Calculations on the Σ3 (111) symmetric tilt grain boundary about the [1-10] axis in CsCl-type NiAl, with Al substituting for Ni (3.52 solute atoms per nm²) with DFT (r2SCAN) yield a shortest Al–Ni interatomic distance of 2.27 Å, a minimum Al-Al distance of 2.61 Å and an expansion normal to the boundary relative to the clean boundary of 0.20 Å.